According to hybrid DFT (HSE06), a neutral platinum antisite on the cobalt site (PtCo) (site 1 of 2) in IrCo6Pt (space group P-6m2) (simulation box of 24 atoms) (remark: doubtful: the cells may be in different spin or electronic states, so their differences needn't come from the stated change) has a net spin magnetization integrated over the cell of 39.3 μ_B. At the DFT (r2SCAN) level, a rhodium dopant on an iridium site (RhIr) in Sr4IrO6 (space group R-3c) (1 out of 4) shows a net spin magnetization integrated over the cell of 4 μ_B and a maximum spin magnetic moment on a single atom of 0.705 μ_B.